DFT results

Cs2TeO4 (Pnma) was studied in r²SCAN, where its self-trapping energy of the electron polaron equals 0.89 eV and its self-trapped electron level depth equals 2.95 eV.
Within r²SCAN, Mo3Ge2Si4 (P4/nmm) is found to have a bulk modulus of 190 GPa.
Within HSE, trigonal In$_{2}$MoO$_{6}$ (P321, trigonal) is found to have a calculated smallest direct band-gap energy E$_{g}$,dir of 3.39 eV.
tetragonal Zr$_{2}$Ge (I4/mcm, tetragonal) was studied in GGA-PBEsol, where its modulus of rigidity (G) equals 88 GPa and its modulus of elasticity in tension equals 216 GPa.
Within HSE, monoclinic Cd$_{2}$ZnSe$_{3}$ (Cc, monoclinic) is found to have an enthalpy of formation of -0.8 eV atom⁻¹.
BaCd2As2 (I4/mmm) was studied in r2SCAN+rVV10, where its bulk modulus equals 50 GPa.
The (10-10) surface of BiAlTeO6 (P312) was studied in r²SCAN, where its surface energy σ equals 1.1 J/m².
Sc6TaTe7I7 (R32) was studied in r2SCAN+D4, where its calculated smallest direct band-gap energy E$_{g}$,dir equals 0.36 eV.
trigonal Na$_{8}$Hf(SO$_{4}$)$_{6}$ (P$\bar{3}$, trigonal) was studied in r2SCAN+rVV10, where its calculated smallest direct band-gap energy E$_{g}$,dir equals 5.13 eV.
Within r²SCAN, Ba7LaZn4W4O24 (P-43m) is found to have a modulus of rigidity (G) of 61 GPa and a modulus of elasticity in tension of 159 GPa.
Within r²SCAN, HfNi (Pnma) is found to have a cell volume per atom of 16 Å³ per atom.
monoclinic ScHf$_{6}$TiN$_{10}$ (Cm, monoclinic) was studied in r²SCAN, where its modulus of rigidity (G) equals 115 GPa and its modulus of elasticity in tension equals 296 GPa.
Within HSE06+D3, trigonal NbW$_{2}$S$_{5}$Cl (P$\bar{3}$m1, trigonal) is found to have a magnetization M of 0.0 Bohr magnetons per atom.
Within r²SCAN, orthorhombic CaCu$_{2}$O$_{4}$ (Ibam, orthorhombic) is found to have a cell volume per atom of 12 Å³ per atom.
monoclinic TiSi$_{39}$C$_{40}$ (Pm, monoclinic) was studied in r²SCAN, where its enthalpy of formation equals -0.3 eV atom⁻¹.
Within r²SCAN, tetragonal Zn$_{3}$PdO$_{4}$ (P4$_{2}$/mmc, tetragonal) is found to have a modulus of rigidity (G) of 36 GPa and a modulus of elasticity in tension of 101 GPa.
monoclinic Ag$_{6}$Re$_{2}$O$_{8}$TeSe (P2$_{1}$, monoclinic) was studied in HSE, where its calculated band-gap energy equals 2.0 eV.
Ba9As2Se6 (Cmcm) was studied in r2SCANh, where its enthalpy of formation equals -2.1 eV atom⁻¹.
trigonal Ca$_{4}$Zn$_{2}$As$_{2}$Te$_{3}$ (P$\bar{3}$m1, trigonal) was studied in r2SCAN+rVV10, where its enthalpy of formation equals -1.4 eV atom⁻¹.
triclinic NaLi$_{4}$Mg$_{4}$Zn$_{5}$BeAl$_{5}$Te$_{20}$ (P1, triclinic) was studied in r²SCAN, where its enthalpy of formation equals -0.8 eV atom⁻¹.
Within r²SCAN, tetragonal CuAu$_{2}$NbSe$_{4}$ (P$\bar{4}$2m, tetragonal) is found to have an ion-clamped dielectric constant (r²SCAN) of 7.81.
tetragonal WReAl$_{2}$Ge$_{2}$ (P4mm, tetragonal) was studied in LDA, where its theoretical density equals 11.09 g/cc, its energy above the convex hull of competing phases equals 30 meV atom⁻¹ and its total DOS at the Fermi energy equals 0.26 per eV per atom.
CaAl2ThO6 (P21/m) was studied in r²SCAN, where its self-trapped hole level depth equals 1.35 eV and its energy gain upon hole self-trapping equals 0.43 eV.
Within r2SCAN+rVV10, monoclinic KAg$_{2}$VO$_{4}$ (C2/c, monoclinic) is found to have an effective mass of electrons of 1.39 m0.